Simulation summary

rhombohedral palladium (Pd) [R$\bar{3}$m]
functional: optB88-vdW
DOS within ~0.2 eV of E$_F$: 2.375 states/eV per atom
average band velocity magnitude at E$_F$: 2.187 10⁵ m/s
structural energy difference ΔE relative to the fcc phase: 18.95 meV per atom

tetragonal LaIrP [I4$_1$md]
functional: PBEsol+SOC
DOS within ~0.2 eV of E$_F$: 0.636 states/eV per atom

orthorhombic Ru$_2$IrNi [Pmm2]
functional: LDA
DOS within ~0.2 eV of E$_F$: 1.164 states/eV per atom
average band velocity magnitude at E$_F$: 3.517 10⁵ m/s

In3SbTe2 [Immm], at 1 GPa
functional: HISS+SOC
DOS within ~0.2 eV of E$_F$: 0.238 states/eV per atom